Q: What does PET-OMat-S (machine-learned potential) give for the (100) face of AgCuAu<sub>2</sub>Sn<sub>2</sub> (space group #71) (7.9 Å thick)?
A: The surface energy is 0.7 J m-2.

Task: estimate the vdW-DF-cx result for the (11-20) surface of Zr4C3P (space group R-3m) (6.7 Å film) (remark: doubtful: it includes the strain energy of another functional's geometry).
Answer: surface energy 3.0 J m-2

Task: estimate the r2SCAN+rVV10 result for the (010) face of Hg<sub>3</sub>STe<sub>2</sub> (space group #44) (6.7 Å thick) (remark: doubtful: it includes the strain energy of another functional's geometry).
Answer: surface energy 0.3 J m-2

Task: estimate the SevenNet-0 (machine-learned potential) result for the (100) face of Y<sub>2</sub>ScGe<sub>2</sub> (space group #127) (10.9 Å thick).
Answer: surface energy 1.2 J m-2

Task: estimate the r2SCAN-L result for the (110) face of MgZrRhZn (space group #216) (6.8 Å thick) (remark: doubtful: it includes the strain energy of another functional's geometry).
Answer: surface energy 1.4 J m-2

Task: estimate the optPBE-vdW result for the (001) face of FeAs<sub>4</sub> (space group #12) (4.6 Å thick).
Answer: surface energy 1.0 J m-2

Q: What does DFT-PBEsol give for the (110) surface of Pt2AuZn3 (space group P4/mmm) (6.0 Å film)?
A: The surface energy is 1.6 J m-2.

Q: What does DFT-HSE06 give for the (11-20) surface of InGa4P4As (space group R3m) (7.9 Å film)?
A: The surface energy is 0.7 J m-2.

Task: estimate the DFT-PBEsol result for the (10-10) surface of ZrRhGa (space group P-62m) (18.7 Å film).
Answer: surface energy 2.2 J m-2

Task: estimate the DFT-r2SCAN result for the (100) face of TiPd<sub>5</sub>Cu<sub>2</sub> (space group #139) (5.9 Å thick).
Answer: surface energy 1.9 J m-2

Q: What does HISS give for the (100) face of Zr<sub>2</sub>TiGeO<sub>8</sub> (space group #44) (9.9 Å thick) (remark: doubtful: it includes the strain energy of another functional's geometry)?
A: The surface energy is 1.1 J m-2.

Task: estimate the PET-OMat-S (machine-learned potential) result for the (010) surface of TiCoSi (space group P21/m) (3.6 Å film).
Answer: surface energy 2.2 J m-2

Task: estimate the DFT (LDA) result for the (110) face of TiMoC (space group #109) (7.5 Å thick) (remark: doubtful: it includes the strain energy of another functional's geometry).
Answer: surface energy 3.2 J m-2

Task: estimate the PBEsol+SOC result for the (100) face of PuOs<sub>2</sub>Si<sub>2</sub> (space group #139) (6.1 Å thick).
Answer: surface energy 2.6 J m-2

Q: What does r2SCAN+rVV10 give for the (110) face of LaYNiCu (space group #38) (8.5 Å thick)?
A: The surface energy is 1.1 J m-2.

Q: What does OFR2 give for the (010) surface of Co6GaAl5 (space group Cmmm) (18.0 Å film) (remark: doubtful: it includes the strain energy of another functional's geometry)?
A: The surface energy is 2.3 J m-2.

Q: What does DFT-HSE06 give for the (110) face of Mn<sub>2</sub>CoZn (space group #216) (4.0 Å thick) (remark: doubtful: it includes the strain energy of another functional's geometry)?
A: The surface energy is 0.4 J m-2.

Q: What does PET-OMat-S (machine-learned potential) give for the (11-20) face of Ti<sub>4</sub>SnC<sub>2</sub>P (space group #187) (6.3 Å thick)?
A: The surface energy is 2.1 J m-2.

Q: What does r2SCAN+rVV10 give for the (10-10) face of MgLaNi<sub>2</sub>As<sub>2</sub> (space group #164) (10.7 Å thick)?
A: The surface energy is 1.6 J m-2.

Q: What does DFT-r2SCAN give for the (001) face of gallium antimonide (GaSb) (space group #136) (8.7 Å thick)?
A: The surface energy is 0.5 J m-2.

Task: estimate the DFT (LDA) result for the (101) face of FePt<sub>5</sub> (space group #123) (8.0 Å thick) (remark: doubtful: it includes the strain energy of another functional's geometry).
Answer: surface energy 2.6 J m-2

Q: What does BLYP give for the (001) surface of TaTi2O6 (space group P42/mnm) (4.5 Å film) (remark: doubtful: it includes the strain energy of another functional's geometry)?
A: The surface energy is 1.4 J m-2.

Task: estimate the PET-MAD-S 1.6 (machine-learned potential) result for the (010) face of magnesium cyanamide (MgCN<sub>2</sub>) (space group #62) (4.9 Å thick).
Answer: surface energy 0.9 J m-2

Task: estimate the DFT-HSE06 result for the (100) surface of Al5P2AsSb2 (space group Imm2) (6.1 Å film).
Answer: surface energy 0.8 J m-2